HSE06 on r²SCAN+rVV10 geometries predicts that ZnS (wurtzite), Mg content 8.33% of cation sites (zero pressure, one Zn$_{44}$Mg$_4$S$_{48}$ SQS) (remark: this method missed its lab check) has a theoretical VBM–CBM gap (counting any defect levels) of 3.57 eV.

r²SCAN+rVV10 predicts that ZnO:Ca (8.33 cat%), layered hexagonal structure with the layers fixed flat (on a wurtzite-phase (0001) template at -2% epitaxial strain, single quasirandom Zn$_{44}$Ca$_4$O$_{48}$ supercell) has an effective number of nearest neighbors of Zn of 3.4, an average length of bonds to Zn of 1.890 angstrom, an effective number of nearest neighbors of Ca of 4.7, an average length of bonds to Ca of 2.221 angstrom, an effective number of nearest neighbors of O of 3.2 and an average length of bonds to O of 1.893 angstrom.

ωB97M-V with measured sublimation enthalpies and rev-vdW-DF2's formation energy of the solid gives the reaction Ni(iPr-amd)2(g) + SiH3Cl(g) → NiSi(s) + 2 CH3CH(CH3)NCHCH3(g) + 4/3 CH3CCH(g) + 2 HCN(g) + 10/3 H2(g) + HCl(g) (iPr-amd: N,N'-diisopropylacetamidinate) (remark: this method missed its lab check) an enthalpy of reaction at 298 K of 5.41 eV.

rev-vdW-DF2 gives an ordered monolayer of the phosphonic acid C12H11O3P (R-PO(OH)2 → RPO3H* + H*, R = biphenyl-4-yl, H* on a surface anion) on clean rutile TiO$_2$(110) (Γ = 2.61 molecules nm⁻², 1/cell) (remark: this kind of calculation missed its lab check; sensitive to the slab's thickness) a monolayer height, measured from the uncoated surface's highest atom to the molecules' highest atom with H omitted of 6.9 angstrom.

DFT-r2SCAN predicts that nitrogen grain-boundary diffusion along the CSL Σ5 (310)[001] symmetric tilt boundary in face-centred cubic rhodium (remark: this method missed its lab check) has a N interstitial migration barrier along [001] of 0.55 eV and a N interstitial migration barrier along [1$\bar{3}$0] of 0.96 eV.

r²SCAN+rVV10 predicts that polar orthorhombic (Pca21) HfO2 with Mg on 6.25% of the cation sites and Nb on 12.5% of the cation sites (stress-free, one quasi-random Hf26Nb4Mg2O64 cell, lowest unconstrained path found for polarization reversal in 32 formula units) (remark: not checked against measurements) has a ferroelectric switching energy barrier of 56.3 meV per formula unit.

LAK on r²SCAN geometries predicts that a Zn atom (bonded to 5 O; to 4 O without the defect; 2.34 Å from the defect) at interstitial H (charge -1; as a hydroxyl; nearest metals Zn at 2.3 Å, Zn at 2.4 Å, Zn at 2.5 Å, Zn at 2.6 Å and In at 2.8 Å) in amorphous In-Ga-Zn oxide (In:Ga:Zn = 2:1:3) (remark: such values missed their lab check; a learned potential made the glass; metals trap two of the electrons, and in HSE06 such forms are almost never as stable as charge +1; includes a lasting rearrangement of the glass) has a C_Q (e²qQ/h) of ⁶⁷Zn of 12.9 MHz.

RPBE ΔSCF on r²SCAN+rVV10 geometries gives a C atom (in CH3; bonded to 3 H, and to 3 W of the surface; one of 2 alike) of the adsorbed product of the step AlMe2* → AlMe* + Me* (earlier: AlMe3 monomer dissociates at its bond to Me) on clean W(110) (areal coverage of 0.88 per square nanometer) (remark: not checked against measurements; the product may have lower forms) a vacuum-referenced C 1s BE shift (adsorbate-free substrate's work function added) from the vapor-phase AlMe3 value for C with bonds to 3 H and Al of -0.25 eV.

optB88-vdW//rev-vdW-DF2 predicts that CCCHC(C)O adsorbed on Al/Cu-terminated η2-CuAl (001) (b < c < a axis convention) (remark: the same calculation in rev-vdW-DF2 missed its lab check; the surface itself rearranges) has a reaction energy to form it from the gases CH$_4$, H$_2$O and H$_2$ of 6.88 eV.

spin-polarized r²SCAN+rVV10 on geometries relaxed without spin predicts that a ferroelectric Pca2_1 Hf$_{0.5}$Zr$_{0.5}$O$_2$(001) film sandwiched between O-terminated IrO$_2$(100) electrodes under short-circuit conditions (8 cation planes thick, ordered alloy, rutile IrO2 strained to fit the film, abrupt single-domain model, polarization counted from cubic fluorite, with 1 O added for each outermost cation at its top interface, at the top electrode) (remark: the same calculation in r2SCAN+rVV10 missed its lab check; carriers spilled into the film in r2SCAN+rVV10, so barriers and fields reflect a pinned band edge, not the interface; includes any change in the interface's bonding) has an n-type Schottky barrier for P away from the electrode relative to P toward it of -1.25 eV.

DFT-r2SCAN predicts that an extra Ti atom in amorphous ZrB2 (relaxed from the largest voids, mean over sites) (remark: not checked against measurements; a learned potential made the glass) has an E$_{sol}$ vs. bulk Ti of -0.01 eV.

LDA on r²SCAN+rVV10 geometries predicts that a shorted capacitor of wurtzite Al0.67Sc0.33N (0001) between Mo(110) electrodes (8 cation planes thick, ordered alloy with zigzag chains of the rarer cation, bcc Mo strained to fit the film, abrupt single-domain model, with W in place of the metal of the electrode's first plane at its top interface, at the top electrode) (remark: the same calculation in r2SCAN+rVV10 missed its lab check; includes any change in the interface's bonding) has an n-type Schottky barrier for P away from the electrode relative to P toward it of -0.43 eV.

r²SCAN on r²SCAN+rVV10 geometries predicts that a Cl atom (bonded to W) of intact adsorbed WOCl4 on bare (110) face of NiAl (areal coverage of 1.08 per square nanometer) (remark: partly dissociated, with a bond stretched by over 18%; a charge-transfer final state, so the main line may lie higher) has a Cl Bader charge (core-hole state, incl. hole charge) of 0.03 e and an adsorbate's uptake of Bader electrons in response to core ionisation (overstates the charge transfer) of 0.86.

harmonic transition-state theory on rev-vdW-DF2 gives the reaction Ru(cymene)* + O* → Ru(cyclo[C(CH(CH2)(CH3))CHCHC(CH3)CHCH])* + OH* on Ru(10-15) (cymene: p-cymene) (remark: this method missed its lab check on barriers; an adsorbate's ring lies on the surface, and has nearly left its metal) a log10 of the forward rate constant in s⁻¹ at 200 °C, per site at unit coverages of -2.4, a log10 of the forward rate constant in s⁻¹ at 300 °C, per site at unit coverages of 0.3 and a log10 of the forward rate constant in s⁻¹ at 400 °C, per site at unit coverages of 2.1.

PBEsol on rescaled r²SCAN geometries predicts that cleavage through a sheet of Al on Mo sites in the (001) plane of MoSi$_2$ (I4/mmm) (C11b-type structure, Al coverage 2.44 nm⁻² (1 per 4 in-plane primitive cells), neutral supercell, cut across a 1.33 Å interplanar gap, both faces Si-terminated) (remark: not checked against measurements) has a change in work of separation per Al solute atom vs. the undoped crystal, without surface relaxation of -1.75 eV, an ideal cleavage strength (rigid separation, estimated at the opening where the r2SCAN stress peaks) of 32.1 GPa and a relative change in cohesive strength vs. the pure crystal (estimated at the r2SCAN peak-stress separation) of -10.4 %.

PBEsol (partly with r²SCAN force constants) + T-matrix and Boltzmann transport gives a copper atom occupying a tin lattice site in rutile SnO$_2$ (1 × 10^20 defects per cm^3, each with charge -1 and 2 unpaired electrons, no phonon scattering by free carriers) (remark: the same calculation in r2SCAN missed its lab check on dopants that give free carriers; leaves out scattering by the defect's spin or reorientation) an average phonon-defect scattering rate at 1.5 THz due to the mass difference only of 0.20 ns⁻¹, an average phonon-defect scattering rate at 2 THz due to the mass difference only of 0.71 ns⁻¹, an average phonon-defect scattering rate at 3 THz due to the mass difference only of 5.9 ns⁻¹, an average phonon-defect scattering rate at 4 THz due to the mass difference only of 23 ns⁻¹, an average phonon-defect scattering rate at 6 THz due to the mass difference only of 25 ns⁻¹ and an average phonon-defect scattering rate at 8 THz due to the mass difference only of 44 ns⁻¹.

LAK on r²SCAN geometries predicts that an O atom (bonded to 2 Ga; to 2 Ga and 1 Zn without the defect; 1.68 Å from the defect) at interstitial H (charge +1; as a hydroxyl; nearest metals Ga at 2.3 Å, Ga at 2.4 Å, Ga at 2.6 Å, Ga at 3.3 Å and Ga at 3.3 Å) in amorphous Ga-Zn mixed oxide with a molar Ga-to-Zn ratio of 2:1 (remark: such values missed their lab check; a learned potential made the glass) has a C_Q (e²qQ/h) of ¹⁷O of -4.60 MHz.

PBEsol on HSE06 geometries gives a defect pair of a lanthanum atom occupying a zirconium lattice site and an oxygen vacancy defect in zircon (ZrSiO$_4$) (charge 0, spin 1/2, about Cs symmetry, nucleus: Zr with 7 O at 2.06 to 2.26 Å, 3.17 Å from the atom with the most spin) (remark: this charge is never the stable one) a ⁹¹Zr quadrupole coupling constant C$_Q$ of -44.2 MHz and an integrated spin magnetization in the atom's Voronoi volume of 0.059 electrons.

r²SCAN on rescaled PBEsol geometries predicts that a free-standing 0.79 nm thick (0001) film of Co (P63/mmc) (4 atomic layers, with 9.6 Cl atoms/nm² adsorbed in an ordered layer on the top face, 300 K, current along [1-100]) (remark: not checked against measurements; a lower magnetic state may have been missed; the adsorbed atoms are so close that they probably repel and overlap) has a Sharvin conductance per unit width of 10.2 G₀/nm, a ballistic conductance normalised to cross-sectional area of 0.989 ×10¹⁵ S/m², a ballistic conductance per unit area relative to bulk of 0.961, a σ/σ$_{bulk}$ in the constant relaxation time approximation with τ = τ$_{bulk}$ of 1.04, a G↑/(G↑ + G↓) in the ballistic limit (↑ = majority spin) of 56 % and a ballistic conductance normalized to the clean-film value in the same crystallographic direction of 0.987.

r²SCAN on HSE06 geometries predicts that Al on Si's site next to interstitial H in HfSiO4 (I41/amd) (charge -1, spin 1/2, about C1 symmetry, nucleus: Hf with 8 O at 2.11 to 2.27 Å, 4.17 Å from the atom with the most spin) (remark: this charge is never the stable one; the isotropic part lacks core polarization) has an A$_{iso}$(¹⁷⁷Hf) of 11.9 MHz and a ¹⁷⁷Hf anisotropic hyperfine parameter b (A∥ = a + 2b) of 0.83 MHz.

HISS predicts that Mo on In's site next to a vacancy of In in bixbyite In2O3 (Ia-3) (on the In site with 6 O neighbours at a mean 2.19 Å and the In site with 6 O neighbours at a mean 2.19 Å, net spin 0 μB at charge +2 and 1 μB at charge +1, in a metastable form at charge +1) (remark: one charge is never the lowest (negative U)) has a configuration-coordinate difference ΔQ between the q = +2 and q = +1 equilibrium geometries of 2.97 amu^½ Å and a ΔR$_{max}$ between charge states +2 and +1 of 0.35 angstrom.

LAK on r²SCAN geometries gives an O atom (neighbours Ga at 1.86 Å (which has 4 O), In at 2.20 Å (6 O), In at 2.30 Å (3 O), In at 2.56 Å (6 O); 5.27 Å from the defect) at an O vacancy holding one H (charge 0; as H on metal; the missing O was bonded to 3 In and 1 Ga; nearest metals Ga at 2.1 Å, In at 2.5 Å, In at 2.7 Å, In at 3.2 Å and In at 3.2 Å) in amorphous In-Ga oxide (In:Ga = 1:1) (remark: a learned potential made the glass; this form is never the stable one in HSE06) an atomic s spin population ρ$_s$ in the PAW sphere of 0.005 electrons and an atomic p spin population (PAW sphere) of 0.049 electrons.

r²SCAN+rVV10 predicts that a surface O atom (bonded to 2 La, and to Ta of the adsorbate; 0.2 Å above the adsorbate-free surface's top heavy atom) beside the adsorbed product of the step O-H* + TaCl5 → O-TaCl4* + HCl on hydroxylated hexagonal La$_2$O$_3$(0001) (10.0 OH/nm²) (areal coverage of 0.83 per square nanometer) (remark: one of several forms of this termination; the surface is metastable, as it has a lower form; the product may have lower forms) has an O-La bond length (min) of 2.69 angstrom, a maximum O–La bond length of 2.73 angstrom and a distance from surface O to the bonded Ta atom of the adsorbate of 1.74 angstrom.

ωB97M-V/C-PCM//B3LYP-D4 predicts that the aqueous cleavage of the B-O bond of B(OH)2-OSi(OH)3 (a cluster model of borosilicate glass) by HF (no further explicit waters, etchant at 1 mol/L, associative path) (remark: this method missed its lab check; the change with temperature is unreliable) has a log10 of the Eyring rate constant per bond (s⁻¹) at 80 °C and 1 M etchant of -3.7.